{"formula": "tetragonal IrCo₁₄Ni", "sg": "#123", "case": "Au_Co (site 5 of 5), sublattice concentration 1/28", "xc": "r2SCAN", "density of states within about 0.4 eV of the Fermi level [states/eV per atom]": 0.819, "spin polarisation near the Fermi level [%]": -66.42, "net spin moment of the cell [μB]": 53.78, "largest spin moment on one atom [μB]": 2.029}
{"formula": "orthorhombic Y₃Si(010)", "sg": "#62", "case": "film 13.6 angstroms in thickness", "xc": "HSE06", "calculated band gap [eV]": 0.0}
{"formula": "monoclinic ordered LaPd₃Sn₀.₅Ge₀.₅", "sg": "#12", "xc": "HSE06", "formation energy [eV per atom]": -0.9}
{"formula": "Sc5PdGa4", "sg": "P4/mmm", "xc": "BEEF-vdW", "remark": "doubtful: it includes the strain energy of another functional's geometry", "formation energy [eV per atom]": -0.6}
{"formula": "tetragonal Hf₂FePtSb₂", "sg": "#122", "xc": "r2SCAN", "hole mass (harmonic mean over directions) [m_e]": 1.196, "shear modulus (Hill average) [GPa]": 75.77, "Young's modulus (Hill average) [GPa]": 195.0, "elastic constant C11 [GPa]": 253.9, "elastic constant C12 [GPa]": 105.6}
{"formula": "Zr₂TaSnSe₈", "case": "Sn_Se× (site 7 of 8) in a sheet, 36 atoms per supercell", "xc": "r2SCAN", "density of states within about 0.4 eV of the Fermi level [states/eV per atom]": 0.166}
{"formula": "SrV3O8", "sg": "C2/m", "case": "(110) surface, 9.3 Å film", "xc": "LDA", "largest spin moment on one atom [μB]": 0.908}
{"formula": "Ti2Bi", "sg": "I4/mmm", "case": "(100) surface, 10.2 Å film", "xc": "HISS", "density of states within about 0.2 eV of the Fermi level [states/eV per atom]": 0.792}
{"formula": "monoclinic NaRuPb₂O₆(001)", "sg": "#14", "case": "film 8.1 angstroms in thickness", "xc": "HSE06", "remark": "doubtful: the cells may differ in a second way, such as a distortion that only some of them made, so their differences needn't come from the stated change", "density of states within about 0.2 eV of the Fermi level [states/eV per atom]": 0.078, "spin polarisation near the Fermi level [%]": -54.28, "largest spin moment on one atom [μB]": 0.749}
{"formula": "hexagonal Sr₃PdSn₃Bi₂", "sg": "#189", "xc": "r2SCAN+SOC", "remark": "doubtful: it includes the strain energy of another functional's geometry", "formation energy [eV per atom]": -0.7}
{"formula": "trigonal Ge₂Si(101̄0)", "sg": "#164", "case": "H-passivated thin film, t = 3.4 Å", "xc": "HSE06", "calculated band gap [eV]": 3.1}
{"formula": "InGa4As2Sb3", "sg": "R3m", "case": "Ge substituting for Sb (site 3 of 3), 1 in 9", "xc": "r2SCAN+SOC", "density of states within about 0.4 eV of the Fermi level [states/eV per atom]": 0.138}
{"formula": "rhombohedral CaMgAu₂(112̄0)", "sg": "#166", "case": "film 9.3 angstroms in thickness", "xc": "HSE06", "work function [eV]": 3.7}
{"formula": "Hf2IrSi2", "sg": "P4/mbm", "case": "(100) surface, 12.4 Å film", "xc": "rev-vdW-DF2", "work function [eV]": 4.1}
{"formula": "Sn3GeSi2N8", "sg": "R3m", "xc": "r2SCAN", "lattice constant a [Å]": 5.997, "lattice constant c [Å]": 14.73}
{"formula": "D023 MgAg3", "sg": "I4/mmm", "case": "(100) surface, 10.2 Å film", "xc": "r2SCAN+rVV10", "calculated band gap [eV]": 0.0}
{"formula": "CsKSiH6", "sg": "F-43m", "xc": "PBEsol", "volume [Å³ per atom]": 15}
{"formula": "2H-ScCuO₂", "sg": "#194", "case": "Cr_Sc, Cr doping level: 12.5%", "xc": "PBEsol+DMFT", "largest lasting moment of a d shell in the paramagnet [μB]": 2.949, "largest instantaneous moment of a d shell [μB]": 3.081}
{"formula": "orthorhombic ZrTaAu₈", "sg": "#65", "xc": "HSE06", "density of states within about 0.4 eV of the Fermi level [states/eV per atom]": 0.420}
{"formula": "tetragonal Ge₅C₃", "sg": "#121", "xc": "LC-ωPBE", "calculated band gap [eV]": 5.5}
{"formula": "trigonal InAlNSb(112̄0)", "sg": "#156", "case": "film 3.9 angstroms in thickness", "xc": "HSE06", "calculated band gap [eV]": 2.3}
{"formula": "Cu2GeS3", "sg": "Imm2", "xc": "SG4", "density of states within about 0.2 eV of the Fermi level [states/eV per atom]": 0.090}
{"formula": "Ni3Sn-type La3Al", "sg": "P63/mmc", "case": "(0001) surface, 8.1 Å film", "xc": "HSE06", "remark": "doubtful: it includes the strain energy of another functional's geometry", "surface energy [J/m²]": 0.9}
{"formula": "Mo2RuTe4", "sg": "P-1", "case": "(100) surface, 13.8 Å film", "xc": "LAK", "ionization energy [eV]": 4.6}